Simulation summary

Task: estimate the HSE06 result for Sr2Fe3O6Se [I-42m].
Answer: energy of formation -2.06 eV/atom

Task: estimate the HSE06 result for KCoO2 [I-42d].
Answer: energy of formation -1.44 eV/atom

Task: estimate the r2SCAN+rVV10 result for Pt2ScInTe5 [C2/m].
Answer: energy of formation -0.72 eV/atom

When VO (Fm-3m) is measured, the formation enthalpy is -2.239 eV/atom (298 K).
Task: estimate the HSEsol result for VO [Pmmn].
Answer: energy of formation -2.50 eV/atom

Q: What does r2SCAN+rVV10 give for Cs8In11I [R-3c]?
A: The energy of formation is -0.45 eV/atom.

Q: What does r2SCAN give for LaTiAg6 [P3m1]?
A: The energy of formation is -0.11 eV/atom.

Task: estimate the r2SCAN result for SrFe4C3 [P4/mmm].
Answer: energy of formation 0.21 eV/atom

Task: estimate the r2SCAN result for Hf2GeO2 [Imma] (no spin).
Answer: energy of formation -2.50 eV/atom

Task: estimate the r2SCAN result for Ga8Si [Pmma].
Answer: energy of formation 0.14 eV/atom

Task: estimate the r2SCAN+rVV10 result for (BF3)(PF3) [P212121].
Answer: energy of formation -2.76 eV/atom

Q: What does r2SCAN+rVV10 give for GeSe3S [P1] (no spin)?
A: The energy of formation is -0.18 eV/atom.

Q: What does r2SCAN+rVV10 give for CoInIrS4 [C2/m]?
A: The energy of formation is -0.45 eV/atom.

Task: estimate the r2SCAN result for Mg3W5Ag2 [P4/nmm].
Answer: energy of formation -0.06 eV/atom

Q: What does r2SCAN+rVV10 give for Pd5Te4 [C2]?
A: The energy of formation is -0.32 eV/atom.

Task: estimate the r2SCAN result for LiScGaZr2N5 [P3m1].
Answer: energy of formation -1.52 eV/atom

Task: estimate the r2SCAN result for YPdRuO5 [C2/m].
Answer: energy of formation -1.55 eV/atom

Task: estimate the r2SCAN+rVV10 result for TaCo2As3 [Pnma].
Answer: energy of formation -0.22 eV/atom

Task: estimate the r2SCAN+rVV10 result for Mg2CON2 [C2/c].
Answer: energy of formation -1.21 eV/atom

Task: estimate the r2SCAN result for Ca3SeF4 [R-3m].
Answer: energy of formation -3.72 eV/atom

Task: estimate the r2SCAN result for Sc6Ru8Ir8Si7 [Fm-3m].
Answer: energy of formation -0.75 eV/atom

Task: estimate the r2SCAN result for MnIr2Ga2 [P-3m1].
Answer: energy of formation -0.41 eV/atom

Task: estimate the r2SCAN+rVV10 result for CoAu2Te5 [P2/m].
Answer: energy of formation -0.09 eV/atom

Q: What does r2SCAN give for LiNdCu2O4 [P42/mmc]?
A: The energy of formation is -1.87 eV/atom.

Q: What does r2SCAN+rVV10 give for MgRu2Se5 [Pmn21]?
A: The energy of formation is -0.72 eV/atom.

Q: What does r2SCAN give for Sr3NiPt5 [P-3m1]?
A: The energy of formation is -0.82 eV/atom.

Q: What does r2SCAN+rVV10 give for NbRuS4 [C2/m]?
A: The energy of formation is -0.91 eV/atom.

Q: What does r2SCAN+rVV10 give for Au3SbSe4 [Pm-3m]?
A: The energy of formation is 0.12 eV/atom.

Task: estimate the r2SCAN result for Li2Mn4GaGe [P4/mmm].
Answer: energy of formation -0.18 eV/atom

Q: What does PBEsol give for Ba10Ir3O18(O2) [C2]?
A: The energy of formation is -2.08 eV/atom.

Q: What does r2SCAN+rVV10 give for BiNbO3 [Pmma]?
A: The energy of formation is -2.17 eV/atom.

Q: What does r2SCAN+rVV10 give for CoMoSe4 [P-3m1]?
A: The energy of formation is -0.50 eV/atom.

Task: estimate the r2SCAN+rVV10 result for ScAlNb2Te6 [P3m1].
Answer: energy of formation -0.75 eV/atom